{"formula": "Si–O bond cleavage in SiF3-OSn(OH)3 (tin silicate cluster model) by OH⁻ in aqueous solution", "case": "3 further explicit waters, etchant at 1 mol/L, associative path", "xc": "ωB97M-V/C-PCM//B3LYP-D4", "remark": "this method missed its lab check; the change with temperature is unreliable; the metal has fewer neighbors than in many solids, so may react far more easily than its film; the metal may hold too few waters; forms with a further bridge, which can be much lower, were left out", "log10 of the Eyring rate constant per bond (s⁻¹) at 80 °C and 1 M etchant": 6.7}
{"formula": "acid hydrolysis of the Ti–O bond in the TiO2 cluster model Ti(OH)2F-OTi(OH)3 by aqueous H3O⁺", "case": "3 further explicit waters, etchant at 1 mol/L, hydrolysis", "xc": "LC-ωPBE-D3(BJ)/SMD//B3LYP-D4", "remark": "this method missed its lab check; the change with temperature is unreliable; the metal has fewer neighbors than in many solids, so may react far more easily than its film; the metal may hold too few waters; ωB97M-V's barriers on metals are below measured ones; forms with a further bridge, which can be much lower, were left out", "log10 of the Eyring rate constant per bond (s⁻¹) at 80 °C and 1 M etchant": 6.9, "log10 of the Eyring rate constant per bond (s⁻¹) at 160 °C and 1 M etchant": 6.7}
{"formula": "H3O⁺-promoted hydrolysis of the Si–N bond of the Si3N4 model cluster SiF3-NHSiH3 in water", "case": "no further explicit waters, etchant at 1 mol/L, associative path", "xc": "r2SCAN-D4/SMD//B3LYP-D4", "remark": "this method missed its lab check; the change with temperature is unreliable; with so few waters the barrier may be far off; ωB97M-V's Si-N barriers are far below those from measured etch rates", "log10 of the Eyring rate constant per bond (s⁻¹) at 80 °C and 1 M etchant": -0.3, "log10 of the Eyring rate constant per bond (s⁻¹) at 160 °C and 1 M etchant": 2.3}
{"formula": "the aqueous cleavage of the Ta-O bond of TaO(OH)2-OTaO(OH)2 (a cluster model of Ta2O5) by HF2⁻ with NH4⁺", "case": "3 further explicit waters, etchant at 1 mol/L, its parts already together, a path on which the metal first binds the new group", "xc": "ωB97M-V/C-PCM//B3LYP-D4", "remark": "this method missed its lab check; rough, as its top isn't a saddle; the metal has fewer neighbors than in many solids, so may react far more easily than its film; the metal may hold too few waters; ωB97M-V's barriers on metals are below measured ones; forms with a further bridge, which can be much lower, were left out", "common logarithm of the transition-state theory (TST) rate per bond per second with 1 molar pre-associated etchant at 25 °C": -0.5}
{"formula": "the aqueous oxidation of the Si-P bond of SiH2(OH)-PH2 (a cluster model of phosphorus-doped silicon) by ClO⁻", "case": "3 further explicit waters, etchant at 1 mol/L, multistep oxidation", "xc": "DLPNO-CCSD(T)/CBS//B3LYP-D4 plus ωB97M-V/SMD solvation", "remark": "this method missed its lab check; the change with temperature is unreliable; only the oxidant's O transfer was searched, and its Cl transfer may be much faster", "log10 of the Eyring rate constant per bond (s⁻¹) at 80 °C and 1 M etchant": 5.0}
{"formula": "the aqueous oxidation of the Si-Si bond of SiF3-SiF3 (a cluster model of silicon) by HO2⁻", "case": "3 further explicit waters, etchant at 1 mol/L, multistep oxidation", "xc": "LC-ωPBE-D3(BJ)/SMD//B3LYP-D4", "remark": "this method missed its lab check; the change with temperature is unreliable", "log10 of the Eyring rate constant per bond (s⁻¹) at 80 °C and 1 M etchant": 5.3}
{"formula": "aqueous Sc-O scission with H2O2 as the etching species (no O-O cleavage, Sc(OH)F(H2O)-OSc(OH)2(H2O) cluster for Sc2O3)", "case": "3 further explicit waters, etchant at 1 mol/L, a path on which the metal first binds the new group", "xc": "r2SCAN-D4/SMD//B3LYP-D4", "remark": "this method missed its lab check; the change with temperature is unreliable; the metal has fewer neighbors than in many solids, so may react far more easily than its film; the metal may hold too few waters; ωB97M-V's barriers on metals are below measured ones; forms with a further bridge, which can be much lower, were left out", "log10 of the Eyring rate constant per bond (s⁻¹) at 80 °C and 1 M etchant": 6.8}
{"formula": "the aqueous cleavage of the Si-N bond of Si(NH2)2(OH)-NH2 (a cluster model of silicon nitride) by H2F3⁻", "case": "3 further explicit waters, etchant at 1 mol/L, associative path", "xc": "r2SCAN-D4/SMD//B3LYP-D4", "remark": "this method missed its lab check; the change with temperature is unreliable; ωB97M-V's Si-N barriers are far below those from measured etch rates", "log10 of the Eyring rate constant per bond (s⁻¹) at 80 °C and 1 M etchant": 8.6}
{"formula": "aqueous OH⁻ attack on the Si-H bond of Si(SiH3)F2-H, a cluster model of silicon, in the presence of N(CH3)4⁺", "case": "3 further explicit waters, etchant at 1 mol/L, its parts already together, associative path", "xc": "r2SCAN-D4/SMD//B3LYP-D4", "remark": "this method missed its lab check; the change with temperature is unreliable; another path, with a much lower barrier, may be taken instead", "common logarithm of the transition-state theory (TST) rate per bond per second with 1 molar pre-associated etchant at 80 °C": 5.6}
{"formula": "breaking of the silicon-silicon bond in Si(SiH3)F2-SiH3 (a molecular model of silicon) by the OH⁻ ion in water", "case": "no further explicit waters, etchant at 1 mol/L, associative path", "xc": "LC-ωPBE-D3(BJ)/SMD//B3LYP-D4", "remark": "this method missed its lab check; the change with temperature is unreliable; with so few waters the barrier may be far off", "log10 of the Eyring rate constant per bond (s⁻¹) at 80 °C and 1 M etchant": 5.4}
{"formula": "acid hydrolysis of the In–As bond in the InAs cluster model In(OH)2(H2O)-AsH2 by aqueous H3O⁺", "case": "3 further explicit waters, etchant at 1 mol/L, hydrolysis", "xc": "PBE0-D3(BJ)/SMD//B3LYP-D4", "remark": "this method missed its lab check; the change with temperature is unreliable; the metal has fewer neighbors than in many solids, so may react far more easily than its film; the metal may hold too few waters; ωB97M-V's barriers on metals are below measured ones", "log10 of the Eyring rate constant per bond (s⁻¹) at 80 °C and 1 M etchant": -0.3}
{"formula": "oxidation of the Si-Si bond of Si(OH)2-Si by H2O2 with F⁻ in water, on an edge of a ten-atom silicon cage capped with H as on a (100) face (cluster model)", "case": "3 further explicit waters, etchant at 1 mol/L, its parts already together, multistep oxidation", "xc": "PBE0-D3(BJ)/SMD//B3LYP-D4", "remark": "this method missed its lab check; the change with temperature is unreliable", "common logarithm of the transition-state theory (TST) rate per bond per second with 1 molar pre-associated etchant at 80 °C": 3.2}
{"formula": "HF attack on an Al(OH)2(H2O)-PH2 cluster representing AlP with Al–P bond rupture in aqueous medium", "case": "3 further explicit waters, etchant at 1 mol/L, a path on which the metal first binds the new group", "xc": "LC-ωPBE-D3(BJ)/SMD//B3LYP-D4", "remark": "this method missed its lab check; the change with temperature is unreliable; the metal has fewer neighbors than in many solids, so may react far more easily than its film; the metal may hold too few waters; ωB97M-V's barriers on metals are below measured ones", "log10 of the Eyring rate constant per bond (s⁻¹) at 80 °C and 1 M etchant": 7.3}
{"formula": "the aqueous cleavage of the Si-N bond of Si(OH)-NH at a corner of the cage Si4(NH)6, whose other corners bear H (a cluster model of silicon nitride) by F⁻", "case": "3 further explicit waters, etchant at 1 mol/L, associative path", "xc": "ωB97M-V/SMD//B3LYP-D4", "remark": "this method missed its lab check; ωB97M-V's Si-N barriers are far below those from measured etch rates", "log10 of the Eyring rate constant per bond (s⁻¹) at 25 °C and 1 M etchant": 3.3, "common logarithm of the per-bond second-order rate constant k_2 in L mol⁻¹ s⁻¹ (Eyring theory, 25 °C, infinite dilution)": 3.3}
{"formula": "aqueous Ga-O scission with H2O2 as the etching species (no O-O cleavage, GaF2(H2O)-OGa(OH)2(H2O) cluster for Ga2O3)", "case": "3 further explicit waters, etchant at 1 mol/L, a path on which the metal first binds the new group", "xc": "r2SCAN-D4/SMD//B3LYP-D4", "remark": "this method missed its lab check; the change with temperature is unreliable; the metal has fewer neighbors than in many solids, so may react far more easily than its film; the metal may hold too few waters; ωB97M-V's barriers on metals are below measured ones; forms with a further bridge, which can be much lower, were left out", "log10 of the Eyring rate constant per bond (s⁻¹) at 80 °C and 1 M etchant": 7.0}
{"formula": "the aqueous cleavage of the Si-Si bond of SiF3-SiH3 (a cluster model of silicon) by F⁻ with NH4⁺", "case": "3 further explicit waters, etchant at 1 mol/L, its parts already together, associative path", "xc": "r2SCAN-D4/SMD//B3LYP-D4", "remark": "this method missed its lab check; the change with temperature is unreliable", "common logarithm of the transition-state theory (TST) rate per bond per second with 1 molar pre-associated etchant at 80 °C": 1.2}